First-principles data

cubic ordered CdSe$_{0.75}$S$_{0.25}$ (space group P$\bar{4}$3m); r2SCAN; highest zone-center phonon frequency of the computed cell 254.7 cm^-1; energy relative to the composition-weighted average of CdS and CdSe in their F$\bar{4}$3m forms 4.052 meV atom⁻¹
triclinic GaN$_4$ (space group P$\bar{1}$); PBEsol (remark: doubtful: a reported test of magnetic order or of stability may not show what is said of it); highest zone-center phonon frequency of the computed cell 1821 cm^-1
GaPGeS (space group P3m1); rVV10; highest zone-center phonon frequency of the computed cell 358.6 cm^-1
monoclinic LiScSSe (space group Cc); r2SCAN; highest zone-center phonon frequency of the computed cell 350.8 cm^-1
orthorhombic ordered Ga$_{0.75}$Al$_{0.25}$As$_{0.25}$Sb$_{0.25}$P$_{0.5}$ (space group Pmm2); r2SCAN; highest zone-center phonon frequency of the computed cell 403.4 cm^-1; energy relative to the composition-weighted average of Ga$_3$AlAsSb$_3$ and Ga$_3$AlAsP$_3$ in their Pmm2 forms 29.98 meV atom⁻¹
monoclinic MgMn$_2$O$_3$ (space group C2/m); PET-OMat-S (machine-learned potential) (remark: doubtful); highest zone-center phonon frequency of the computed cell 507.2 cm^-1
tetragonal PtFe$_2$Pd (space group P4/mmm); EAM (force field); highest zone-center phonon frequency of the computed cell 250.2 cm^-1
MnTe (space group Cmc21), +2.4% uniaxial strain along [100], other dimensions held; r2SCAN; highest zone-center phonon frequency of the computed cell 192.8 cm^-1; largest local magnetic moment (spin contribution) 4.373 μB; E(ε) − E(0) 3.601 meV atom⁻¹; uniaxial tensile stress (negative in compression) 1.398 GPa; vs experiment: unstrained MnTe (NiAs type, P63/mmc): ordered moment = 5 μB (for Mn)
cubic Sr$_4$O$_3$ (space group P$\bar{4}$3m); r2SCAN (remark: doubtful: two programs disagree under PBEsol); highest zone-center phonon frequency of the computed cell 359.1 cm^-1
tetragonal ordered BaSe$_{0.5}$S$_{0.5}$ (space group P4/mmm); PBEsol; highest zone-center phonon frequency of the computed cell 174.6 cm^-1
monoclinic In$_3$Ga$_3$P$_5$Bi (space group Cm); r2SCAN; highest zone-center phonon frequency of the computed cell 349.3 cm^-1
cubic BaF2 (space group Fm-3m); r2SCAN; highest zone-center phonon frequency of the computed cell 244.5 cm^-1
Ga5Al3Sb2As6 (space group Amm2); PBEsol; highest zone-center phonon frequency of the computed cell 361.7 cm^-1; energy relative to the composition-weighted average of Ga$_5$Al$_3$Sb$_8$ and Ga$_5$Al$_3$As$_8$ in their Amm2 forms 14.56 meV atom⁻¹
trigonal Ba$_2$NiPdO$_6$ (space group P$\bar{3}$m1); PBEsol; highest zone-center phonon frequency of the computed cell 616.7 cm^-1
KHO (space group P21); r2SCAN; highest zone-center phonon frequency of the computed cell 3581 cm^-1
monoclinic ordered Mg$_{0.5}$Zn$_{0.5}$S$_{0.5}$Se$_{0.5}$ (space group Cc); r2SCAN; highest zone-center phonon frequency of the computed cell 345.4 cm^-1; energy relative to the composition-weighted average of Mg$_2$SSe and Zn$_2$SSe in their I$\bar{4}$2d forms 10.84 meV atom⁻¹